Simulation summary

crystal; system; functional; remark; thermochemical threshold energy at 0 K [eV]
gas-phase ion-pair dissociation e⁻ + TeBr3 → TeBr2⁺ + Br⁻ + e⁻; -; B2GP-PLYP-D3(BJ)//ωB97X-D3(BJ); not checked against measurements; 6.38
gas-phase dissociative ionization e⁻ + CuCp(N2) → CuCp + N2⁺ + 2 e⁻; -; PBE0-D3(BJ)//ωB97X-D3(BJ); not checked against measurements; 16.91
gas-phase electron-impact dissociative ionization e + SbO2Br → SbO2⁺ + Br + 2e; -; ωB97M-V//ωB97X-D3(BJ); "not checked against measurements; unsure, as CCSD(T) disagrees; a ground state's spin is unsure"; 11.87
the gas-phase dissociative ionization e⁻ + InF2Br → InF2 + Br⁺ + 2 e⁻; -; B2GP-PLYP-D3(BJ)//ωB97X-D3(BJ); not checked against measurements; 14.78
dissociative ionization of gaseous WFCl3 into WCl3 + F⁺ + 2 e⁻ by electron impact; -; CCSD(T)//ωB97X-D3(BJ); not checked against measurements; 22.33
electron-impact ion-pair formation from gas-phase RuH2F giving rearranged RuH2⁺ and F⁻; -; r2SCAN-D4//ωB97X-D3(BJ); "not checked against measurements; a species has a lower, rearranged form"; 8.75
dissociative ionization of gaseous WF3Cl2 into WF2Cl2 + F⁺ + 2 e⁻ by electron impact; -; r2SCAN-D4//ωB97X-D3(BJ); not checked against measurements; 22.57
gas-phase dissociative electron attachment e⁻ + AlMe2Br → AlMeBr⁻ + CH3; -; B2GP-PLYP-D3(BJ)//ωB97X-D3(BJ); not checked against measurements; 1.88
gas-phase DEA reaction SnBr2I + e⁻ → SnBrI + Br⁻; -; B2GP-PLYP-D3(BJ)//ωB97X-D3(BJ); not checked against measurements; -1.76
the gas-phase dissociative electron attachment e⁻ + InMe2I → InMeI⁻ + CH3; -; PBE0-D3(BJ)//ωB97X-D3(BJ); not checked against measurements; 0.38
the gas-phase dissociative electron attachment e⁻ + SnH2(NMe2)2 → SnH2(NMe2)⁻ + NMe2; -; B2GP-PLYP-D3(BJ)//ωB97X-D3(BJ); not checked against measurements; 0.66
gas-phase dissociative electron attachment e⁻ + CuCp(NMe3) → CuCp⁻ + NMe3; -; r2SCAN-D4//ωB97X-D3(BJ); "not checked against measurements; a structure keeps a stray imaginary mode"; 0.73
gas-phase ion-pair formation e⁻ + tBuCOOH → tBu⁺ + HOCO⁻ + e⁻; parent molecule: pivalic acid; B2GP-PLYP-D3(BJ)//ωB97X-D3(BJ); not checked against measurements; 9.07
gas-phase dissociative ionization e⁻ + CoCl(tmeda) → Co(tmeda)⁺ + Cl + 2 e⁻; tmeda: tetramethylethylenediamine; PBE0-D3(BJ)//ωB97X-D3(BJ); not checked against measurements; 9.42
gas-phase DEA reaction TaCl4 + e⁻ → TaCl3 + Cl⁻; -; r2SCAN-D4//ωB97X-D3(BJ); "not checked against measurements; a ground state's spin is unsure"; 0.87
the gas-phase dissociative ionization e⁻ + BCl2(NHMe) → BCl(NHMe)⁺ + Cl + 2 e⁻; -; ωB97M-V//ωB97X-D3(BJ); not checked against measurements; 11.75